DFT results

When the gas-phase reaction Zr(NMe2)4 + NH3 → Zr(NH2)(NMe2)3 + HNMe2 is calculated with PBE0-D3(BJ) (remark: not checked against measurements), the reaction enthalpy at 298 K is 8.9 kJ/mol and the reaction entropy ΔS_r (298 K, 1 bar) is 36 J/(mol K).

When a free-standing (100) slab of antipolar orthorhombic (Pbca) Hf0.5Zr0.5O2 with 6 cation layers (indexed on a 10.0 × 5.2 × 5.1 Å cell, Hf and Zr in alternate planes, in-plane lattice relaxed, with areas as cut, bare) is calculated with r²SCAN+rVV10 (remark: not checked against measurements; the k-mesh can miss a band edge), the ionisation potential averaged over the two faces is 7.46 eV, the average electron affinity (EA) of the top and bottom surfaces is 3.34 eV and the calculated band gap (counting any surface states) is 4.11 eV.

We ran r2SCAN meta-GGA on C54 TiSi2(001) with 3.8 O atoms per nm², deposited at random and annealed (mean of 2 samples, 157 Å² surface cell, with a the shortest axis and c the longest) (remark: the bare face reconstructs in this cell) and found that its mean interatomic distance of bonded Si–O pairs linking added atoms and substrate is 1.73 Å and its mean interatomic distance of bonded Ti–O pairs linking added atoms and substrate is 1.97 Å.

When one impact of a neutral 25 eV H atom on fluorinated (-111) surface of monoclinic HfO2 with 18.3 fluorine atoms per square nanometer (incident along the normal, on a line that passes 1.14 Å from F 1.0 Å above the top and 1.30 Å from Hf 0.5 Å below the top, slab at 0 K, at the moment of the greatest force on the projectile) is calculated with r²SCAN+rVV10 on r²SCAN geometries (remark: not checked against measurements; one trajectory, not a mean), the potential energy relative to the slab at rest and the projectile at infinity is 14.50 eV.

When a Zn atom (neighbours O at 1.90, 1.91 and 1.95 Å; H at 1.85 Å; nearest metal In at 3.04 Å; 1.85 Å from the defect) at an O vacancy holding two H (charge +2; as one H on metal and a hydroxyl; the missing O was bonded to 2 In and 2 Zn; nearest metals Zn at 1.9 Å, In at 2.0 Å, In at 2.3 Å, Zn at 3.0 Å and Zn at 3.5 Å) in amorphous In-Zn oxide (In:Zn = 1:2) is calculated with r2SCAN meta-GGA (remark: such values missed their lab check; a learned potential made the glass), the C_Q (e²qQ/h) of ⁶⁷Zn is 30.3 MHz and the electric field gradient asymmetry parameter is 0.49.

When off-center H_Al in Ni2Al3 (space group P-3m1, no. 164) (Al sublattice, 2d sites) is calculated with r2SCAN meta-GGA, the defect relaxation volume (180-site supercell) is -2.2 Å³, the distance from the point-defect atom to the closest nickel atom is 1.61 Å, the off-centre displacement of the H defect atom from its site is 1.13 Å and the QTAIM charge of the H defect atom is -0.31 e.

When a vacancy of Ga next to interstitial H in β-Ga2O3 (space group C2/m) (charge -1, spin 1/2, on the Ga site with 4 O at a mean 1.84 Å, about Cs symmetry, nucleus: Ga with 6 O at 1.95 to 2.05 Å, part of the defect, 3.66 Å from the atom with the most spin) is calculated with HSE06 hybrid DFT, the C_Q(⁶⁹Ga) is 18.6 MHz, the asymmetry parameter η is 0.49 and the net spin within the atom's Voronoi cell is 0.000 electrons.

We ran HSE06 hybrid DFT on an adatom of Se on free-standing monolayer 1T-HfSe2 (remark: depends on the cell's size; not checked against measurements) and found that its E^f[X^0] with μ_Se fixed at bulk elemental Se is 0.91 eV, its E_f (q = 0, Hf-rich) is 3.24 eV and its E_f (q = 0, Se-rich) is 0.91 eV.

We ran PBEsol on HSE06 geometries on the model's 6 O atoms bonded to two Ge and one Hf in the amorphous HfO2 in a stack of Ge(001)–HfO2 interface (remark: atoms' shifts narrowly missed their lab check; one small model of the interface) and found that its mean initial-state ΔBE(O 1s) relative to the a-HfO2 interior average is 1.60 eV, its min. initial-state O 1s CLS (vs. a-HfO2 interior average) is 1.35 eV and its maximum initial-state O 1s core-level shift relative to the mean line inside the amorphous HfO2 is 2.11 eV.

When an O vacancy near the interface of amorphous Al2O3 on amorphous InGa3Zn2O8 (1.3 Å into the amorphous Al2O3 from interface 2, total charge +2, reaction: H in the O vacancy + H on a nearby anion → the vacancy + H2) is calculated with HISS (remark: one path at one site in one model; not checked against measurements), the barrier height for the reverse reaction is 0.48 eV.

When the O-site F dopant in amorphous InGaZnO (In/Ga/Zn = 2/3/1) (site: O, original bonds: O–Ga 1.84 Å, O–Ga 1.85 Å, O–In 2.16 Å) is calculated with HISS (remark: a learned potential made the glass; not checked against measurements; one site in one model; the ion has left its site, so it's more like an interstitial near a neutral vacancy), the (+/-) transition level below the conduction band is -0.31 eV.

When TaN (tantalum(III) nitride) (space group Fm-3m, no. 225) (sheared along [1-10] on (110), cell otherwise free to relax) is calculated with r2SCAN meta-GGA (remark: not checked against measurements; in r2SCAN the structure is unstable, or nearly so, even before it's strained; earlier instabilities weren't tested), the γ_eng at τ_peak is 13 %.

We ran r²SCAN-D4/SMD//B3LYP-D4 with no outer waters on the reaction [WOF3(H2O)2] + HF ⇌ [WF4(OH)(H2O)] + H2O in aqueous solution (remark: not checked against measurements, and ωB97M-V/SMD's mean absolute error on binding constants is 8.1 log units) and found that its common logarithm of the reaction equilibrium constant at 25 °C is -1.0.

When a single gas-phase pair of neutral Sc and Zn atoms (most stable electronic state found, plus sign indicates excess positive charge on the Zn side) is calculated with scalar-relativistic r²SCAN, the dipole moment at R = 0.2 Å is 1.14 D, the dipole moment at R = 0.25 Å is 1.06 D, the dipole moment at R = 0.3 Å is -1.10 D, the dipole moment at R = 0.35 Å is -1.95 D, the dipole moment at R = 0.4 Å is -3.76 D and the dipole moment at R = 0.45 Å is -2.33 D.

When an isolated pair of neutral Li and In atoms (lowest electronic state found, spin-unrestricted) is calculated with scalar-relativistic r²SCAN, the ⟨S**2⟩ at r = 2.4 Å is 2.01.

When the gas-phase reaction AlCl3(OH2) → AlCl3 + H2O is calculated with r²SCAN-D4//PBE0-D3(BJ) (remark: this method missed its lab check), the bond dissociation enthalpy (BDE) at 298 K is 112.9 kJ/mol.

We ran HSE06 on r²SCAN+rVV10 geometries on neodymium-doped ZrO2, antipolar orthorhombic phase (Pbca), 6.25% of cation sites doped, 1.56% of oxygen sites vacant as compensation (0 GPa, Zr30Nd2O63 quasirandom supercell, single configuration) (remark: not checked against measurements; 4f levels left out) and found that its offset of the highest occupied level from that of the polar Pca2_1 phase, aligned at the anions is -0.08 eV and its CBM relative to the polar Pca21 phase's CBM, anion-aligned is 0.04 eV.

When gaseous BMe2(OMe) (name: methoxydimethylborane) is calculated with B2GP-PLYP-D3(BJ)//ωB97X-D3(BJ) (remark: not checked against measurements), the ionization energy without geometry relaxation is 10.37 eV and the IP_ad is 9.54 eV.

We ran HSE06 on r²SCAN geometries on a Ga atom (neighbours O at 1.82, 1.82 and 1.83 Å; H at 1.69 Å; nearest metal Zn at 2.97 Å; 1.69 Å from the defect) at an O vacancy holding one H (charge +1; as H on metal; the missing O was bonded to 2 In, 1 Ga and 1 Zn; nearest metals Ga at 1.7 Å, In at 2.1 Å, In at 2.6 Å, Zn at 2.6 Å and Ga at 3.7 Å) in a-InGaZnO (In:Ga:Zn = 1:3:2) (remark: such values missed their lab check; a learned potential made the glass) and found that its ⁷¹Ga quadrupole coupling constant (C_Q) is 18.8 MHz and its electric field gradient asymmetry parameter is 0.27.

We ran CCSD(T)//ωB97X-D3(BJ) on the gas-phase ion-pair formation e⁻ + YMe2(OH) → YMe2⁺ + OH⁻ + e⁻ (remark: not checked against measurements) and found that its 0 K thermochemical limit for the reaction is 9.53 eV.

We ran LC-ωPBE-D3(BJ)/SMD//B3LYP-D4 on the aqueous cleavage of the Si-F bond of Si(OH)3-F by water (helped by NH4⁺) (1 M etchant, 3 more waters treated explicitly, associative channel) (remark: this method missed its lab check) and found that its Gibbs free energy barrier at 25 °C (largest rise from the reactants or any preceding minimum) is 73.8 kJ/mol and its log₁₀(k_TST/s⁻¹) per bond (25 °C, [etchant] = 1 M) is -0.1.

When one excess Sn atom in hydrogenated a-SiN at 20 at.% H (averaged over cells with only the lowest-energy site of each counted) is calculated with r2SCAN meta-GGA (remark: not checked against measurements; the glass is a bond-switching model; the guest binds to a flaw of the glass in some cells), the (2+/0) transition level above the valence band is 1.48 eV.

When an O atom (bonded to 3 In and 1 Ga; 3.07 Å from the defect) at an O vacancy (charge 0; the missing O was bonded to 1 In, 2 Ga and 1 Zn; nearest metals Ga at 1.5 Å, Ga at 1.7 Å, Zn at 2.2 Å, In at 2.4 Å and Ga at 3.5 Å) in InGaZnO4 in the amorphous state is calculated with r2SCAN meta-GGA (remark: such values missed their lab check; a learned potential made the glass), the ¹⁷O C_Q is 2.58 MHz and the electric field gradient asymmetry parameter is 0.49.

We ran DFT (PBEsol) on Vac_C-mediated O_C diffusion in 4H-carborundum (space group P6_3mc, no. 186) (path: the lowest for long-range travel within one plane, charge +2) (remark: a rival form or path lies close; not checked against measurements) and found that its volume of migration, defined as +∂E_m/∂p is 1.4 Å³, its biaxial strain sensitivity of the activation energy for migration, (001) plane, tension positive is 243 meV/%, its smallest signed change in migration barrier per unit tensile strain over all orientations, uniaxial stress along [100] is 19 meV/% and its (∂E_m/∂ε)_max over orientations, uniaxial stress along [100], tension positive is 216 meV/%.

We ran rev-vdW-DF2//r²SCAN+rVV10 on the reaction H* + H* → H2(g) (recombinative desorption) at the two atoms of one dimer (Si-H and Si-H) on H-covered Si(001)-2×1, strained by −1.5% in its plane (2.29 nm² cell) (remark: r2SCAN+rVV10 missed its lab check on barriers) and found that its activation energy barrier (E_a) is 2.52 eV and its activation energy of the reverse reaction starting from the adsorbed products is 0.63 eV.

When magnesium at the germanium position (Mg_Ge) in zinc-blende GeSi (1×10²⁰ neutral defects per cm³, each with 2 unpaired electrons, host modeled as ordered) is calculated with PBEsol (partly with r²SCAN force constants) + T-matrix and Boltzmann transport (remark: the same calculation in r2SCAN missed its lab check; leaves out scattering by the defect's spin or reorientation; the change in the bonds probably reaches beyond the atoms calculated; rough, as its electronic state depends on the k-points; the real, disordered material conducts heat much less well), the mode-averaged phonon-defect scattering rate at ν = 0.5 THz is 0.090 ns⁻¹, the mode-averaged phonon-defect scattering rate at ν = 1 THz is 1.6 ns⁻¹, the mode-averaged phonon-defect scattering rate at ν = 1.5 THz is 12 ns⁻¹, the mode-averaged phonon-defect scattering rate at ν = 2 THz is 100 ns⁻¹, the mode-averaged phonon-defect scattering rate at ν = 3 THz is 84 ns⁻¹ and the mode-averaged phonon-defect scattering rate at ν = 4 THz is 78 ns⁻¹.

When the gas-phase dissociation Al(O2CH)⁻ (rearranged) → Al⁻ + O2CH is calculated with ωB97M-V//ωB97X-D3(BJ) (remark: not checked against measurements; the ion is at best metastable), the ΔE of dissociation at 0 K is 5.16 eV.

We ran PBE0-D3(BJ)/SMD//B3LYP-D4 on the aqueous reaction NH2OH + Si(OH)(NH2)2(NHSiH3) → Si(OH)(NH2)2(ONH2) + SiH3(NH2) (undissociated molecules at 1 mol/L in pure water, no explicit solvent) (remark: checked against only a few measurements) and found that its Δ_rG(25 °C) is -22.4 kJ/mol.

When the recoil ejection of Ge from the surface of bare Ge(111), with adatoms and rest atoms (2×2) (kick along the outward normal to the Ge atom, which has 3 Ge-Ge bonds to the surface and lies 0.73 Å below the highest atom, 1.66 nm² cell at 0 K, one trajectory after a recoil of 6.187 eV) is calculated with r²SCAN molecular dynamics, the rise in potential energy 14.36 fs into the simulation is 0.90 eV, the rise in potential energy 27.13 fs into the simulation is 2.27 eV, the rise in potential energy 46.28 fs into the simulation is 3.70 eV, the rise in potential energy 72.24 fs into the simulation is 4.62 eV, the rise in potential energy 106.53 fs into the simulation is 5.11 eV and the rise in potential energy 142.53 fs into the simulation is 5.38 eV.

When Mo5Al22 (space group Fdd2, no. 43) is calculated with rev-vdW-DF2, the average volume per atom is 15.5 Å³/atom.

When an O atom (bonded to 3 In; to 2 In and 1 Ga without the defect; 1.81 Å from the defect) at an O vacancy (charge +2; the missing O was bonded to 4 In; nearest metals In at 2.0 Å, In at 2.2 Å, In at 2.5 Å, Ga at 3.2 Å and In at 3.5 Å) in amorphous In-Ga oxide (In:Ga = 1:2) is calculated with LAK on r²SCAN geometries (remark: such values missed their lab check; a learned potential made the glass; includes a lasting rearrangement of the glass), the ¹⁷O C_Q is 2.77 MHz.

We ran rev-vdW-DF2//r²SCAN+rVV10 on (3-dimethylaminopropyl)dimethylindium adsorbed on hydroxylated wurtzite ZnO(10-10), with 3.0 terminal OH, 3.0 bridging OH and 3.0 H2O per nm² (molecular adsorption, coverage 0.75 nm⁻²) (remark: not checked against measurements) and found that its adsorption energy E_ads (negative = exothermic) is -0.64 eV.